Calculated properties

formula  case  method  remark  distance of closest approach r0 at E = 1 eV [Å]  distance of closest approach r0 at E = 3 eV [Å]  distance of closest approach r0 at E = 10 eV [Å]  distance of closest approach r0 at E = 30 eV [Å]  distance of closest approach r0 at E = 100 eV [Å]  distance of closest approach r0 at E = 300 eV [Å]
isolated system of one neutral sodium atom and one neutral arsenic atom  collision: head-on, energy: CM frame, electronic state: lowest found  scalar-relativistic MP2  not checked against measurements  2.025  1.823  1.480  1.161  0.886  0.671